DFT results

zinc-blende indium(III) arsenide, boron substituting for arsenic
functional: DD-RSH-CAM
remark: a further charge may be stable; a charge may not be stable; this method missed its lab check
lowest stable charge state: -2 e

bare RuAl(110) surface, surface Ru atom (bonded to 2 H, 6 Al and 4 Ru; 0.1 Å above the adsorbate-free surface's top heavy atom; one of 3 alike) beside reacted trisilylamine (split into H4NSi3 (on Al and Ru) and 5 × H (on Ru)), surface concentration Γ = 1.00 nm⁻²
functional: PBEsol ΔSCF on r2SCAN+rVV10 geometries
remark: its lab check passed, but had no case like this; its calibration, in a metal, may not carry over; other products may be lower
Ru 3d5/2 binding energy (referenced to the Fermi level, calibrated to one measured line): 278.72 eV

the reaction Al(N(CH3)2)I2* → AlI2* + N(CH3)2* on Al-terminated γ-TiAl(110)
functional: RPBE//rev-vdW-DF2
remark: this method puts whole depositions too far uphill
energy of reaction with all species adsorbed separately: 0.13 eV

the aqueous cleavage of the Si-O bond of Si(CH2NH2)(OH)2-OSiH3 (a cluster model of a low-k film or a silane's monolayer) by OH⁻, 3 further explicit waters, etchant at 1 mol/L, associative path
functional: r2SCAN-D4/SMD//B3LYP-D4
remark: this method missed its lab check
Gibbs free energy of the reactant complex relative to the separated reactants at 25 °C: -39.8 kJ/mol
Gibbs free energy of the first transition state (Si-O bond formation and H transfer) relative to the separated reactants at 25 °C: 21.1 kJ/mol
free energy of the adduct intermediate relative to the isolated reactants at 25 °C: -9.1 kJ/mol
ΔG‡(TS2) with respect to the separated reactants for Si–O bond scission at 25 °C: 7.7 kJ/mol
ΔG(separated reactants → product complex) at 25 °C: -39.6 kJ/mol